| crystal | system | theory | remark | result |
|---|---|---|---|---|
| the reaction AlH(CH3)* → AlH* + CH3* on Al-terminated Al3Ta(110) | - | harmonic transition-state theory on RPBE//rev-vdW-DF2 | - | log10 of the forward rate constant in s⁻¹ (200 °C) 2.9; log10 of the forward rate constant in s⁻¹ (300 °C) 4.5; log10 of the forward rate constant in s⁻¹ (400 °C) 5.6; log10 of the backward rate constant in s⁻¹ (300 °C, per site at unit coverages) 10.1 |
| dissociation of adsorbed CH2CCHCCH into adsorbed CHCCHCCH and H on Mo(110) | - | harmonic transition-state theory on optB88-vdW//rev-vdW-DF2 | the same calculation in rev-vdW-DF2 missed its lab check on barriers | log10 of the forward rate constant in s⁻¹ (200 °C) 11.2; log10 of the forward rate constant in s⁻¹ (300 °C) 11.6; log10 of the forward rate constant in s⁻¹ (400 °C) 11.9; log10 of the backward rate constant in s⁻¹ (300 °C, per site at unit coverages) 4.9; log10 of the reaction probability per collision from the gas (300 °C) 0.0 |
| decomposition of chemisorbed or physisorbed AlI2 to surface-bound AlI and I on Al/Sc-terminated Al3Sc(111) | - | harmonic transition-state theory on rev-vdW-DF2 | this method missed its lab check on barriers | log10 of the forward rate constant in s⁻¹ (200 °C) 11.6; log10 of the forward rate constant in s⁻¹ (300 °C) 11.7; log10 of the forward rate constant in s⁻¹ (400 °C) 11.8; log10 of the backward rate constant in s⁻¹ (300 °C, per site at unit coverages) 10.3 |
| cyclo[C(CH2)CHCHCHCH](ads) + O(ads) → cyclo[C(CH)CHCHCHCH](ads) + OH(ads) on Ir(211) | - | harmonic transition-state theory on rev-vdW-DF2 | this method missed its lab check on barriers | log10 of the forward rate constant in s⁻¹ (200 °C, per site at unit coverages) -3.3; log10 of the forward rate constant in s⁻¹ (300 °C, per site at unit coverages) -0.5; log10 of the forward rate constant in s⁻¹ (400 °C, per site at unit coverages) 1.5; log10 of the backward rate constant in s⁻¹ (300 °C, per site at unit coverages) 3.3 |
| Ru(cyclo-CCHCHCHCH)(C2H5)(CO)2* → Ru(C2H5)(CO)2* + cyclo-CCHCHCHCH* on Ru(0001) | - | harmonic transition-state theory on r2SCAN+rVV10//rev-vdW-DF2 | the same calculation in rev-vdW-DF2 missed its lab check on barriers; a ligand is bound by another atom than usual | log10 of the forward rate constant in s⁻¹ (200 °C) 0.7; log10 of the forward rate constant in s⁻¹ (300 °C) 2.8; log10 of the forward rate constant in s⁻¹ (400 °C) 4.3 |
| MoNBr(ad) → MoBr(ad) + N(ad) on β-Mo2N(001) (Mo/N-terminated) | - | harmonic transition-state theory on rev-vdW-DF2 | this method missed its lab check on barriers; the surface itself rearranges | log10 of the forward rate constant in s⁻¹ (200 °C) 4.6; log10 of the forward rate constant in s⁻¹ (300 °C) 6.0; log10 of the forward rate constant in s⁻¹ (400 °C) 7.1; log10 of the backward rate constant in s⁻¹ (300 °C, per site at unit coverages) 9.4 |
| cleavage of bromine from surface-bound SiBr2, with SiBr and Br both staying adsorbed, on tetragonal MoSi2(112) terminated by silicon | - | harmonic transition-state theory on RPBE//rev-vdW-DF2 | - | log10 of the forward rate constant in s⁻¹ (200 °C) 10.5; log10 of the forward rate constant in s⁻¹ (300 °C) 10.8; log10 of the forward rate constant in s⁻¹ (400 °C) 11.0; log10 of the reaction probability per collision from the gas (300 °C) 0.0 |
| reaction Ta((CH3)3CN)(N(CH3)2)2(NH3)* → Ta((CH3)3CN)(HN(CH3)2)(N(CH3)2)(NH2)* on N-terminated ε-TaN(10-11) | - | harmonic transition-state theory on RPBE//rev-vdW-DF2 | - | log10 of the forward rate constant in s⁻¹ (200 °C) 4.4; log10 of the forward rate constant in s⁻¹ (300 °C) 5.9; log10 of the forward rate constant in s⁻¹ (400 °C) 7.0; log10 of the backward rate constant in s⁻¹ (300 °C) 5.7 |
| H loss from SiHCH3* to give SiCH3* and H* on Si-terminated C49-TiSi2(021) (a axis shortest, b axis longest) | - | harmonic transition-state theory on r2SCAN+rVV10//rev-vdW-DF2 | the same calculation in rev-vdW-DF2 missed its lab check on barriers | log10 of the forward rate constant in s⁻¹ (200 °C) 10.2; log10 of the forward rate constant in s⁻¹ (300 °C) 10.9; log10 of the forward rate constant in s⁻¹ (400 °C) 11.3; log10 of the backward rate constant in s⁻¹ (300 °C, per site at unit coverages) 6.5 |
| dissociation of adsorbed RhCl(PF3)2 into adsorbed Rh(PF3)2 and Cl on Cl-precovered Rh(111) (6.4 Cl atoms per nm²) | 1.57 nm² surface supercell | harmonic transition-state theory on RPBE//rev-vdW-DF2 | may be too fast, as any rise to the separated fragments isn't counted; the reactant is unbound in this method, so this means little | log10 of the forward rate constant in s⁻¹ (200 °C) 8.5; log10 of the forward rate constant in s⁻¹ (300 °C) 9.2; log10 of the forward rate constant in s⁻¹ (400 °C) 9.8 |
| the reaction Al(CH3CH(CH2)CH3)3Cl* + Rh(PF3)2* → Al(CH3CH(CH2)CH3)2Cl* + Rh(CH3CH(CH2)CH3)(PF3)2* on Al/Rh-terminated RhAl(110) | - | harmonic transition-state theory on r2SCAN+rVV10//rev-vdW-DF2 | the same calculation in rev-vdW-DF2 missed its lab check on barriers | log10 of the forward rate constant in s⁻¹ (200 °C, per site at unit coverages) -0.6; log10 of the forward rate constant in s⁻¹ (300 °C, per site at unit coverages) 1.7; log10 of the forward rate constant in s⁻¹ (400 °C, per site at unit coverages) 3.4 |
| decomposition of adsorbed CH2C(O)CHN(CH2)CH2O to adsorbed CH2NCHC(CH2)O and adsorbed HCHO on the Cu(111) surface | - | harmonic transition-state theory on RPBE//rev-vdW-DF2 | - | log10 of the forward rate constant in s⁻¹ (200 °C) 6.4; log10 of the forward rate constant in s⁻¹ (300 °C) 7.7; log10 of the forward rate constant in s⁻¹ (400 °C) 8.7; log10 of the backward rate constant in s⁻¹ (300 °C, per site at unit coverages) 10.8 |
| the reaction WO2Cl2* + AlH3* → AlH3Cl* + WO2Cl* on W(110) | - | harmonic transition-state theory on rev-vdW-DF2 | this method missed its lab check on barriers; a pose with a barely broken bond is lower | log10 of the forward rate constant in s⁻¹ (200 °C, per site at unit coverages) 0.9; log10 of the forward rate constant in s⁻¹ (300 °C, per site at unit coverages) 2.9; log10 of the forward rate constant in s⁻¹ (400 °C, per site at unit coverages) 4.4 |
| the reaction AlH(CH3)* → Al(CH3)* + H* on Al-terminated Al3Ti(110) | - | harmonic transition-state theory on rev-vdW-DF2 | this method missed its lab check on barriers | log10 of the forward rate constant in s⁻¹ (200 °C) 10.8; log10 of the forward rate constant in s⁻¹ (300 °C) 11.3; log10 of the forward rate constant in s⁻¹ (400 °C) 11.6; log10 of the backward rate constant in s⁻¹ (300 °C, per site at unit coverages) 11.0 |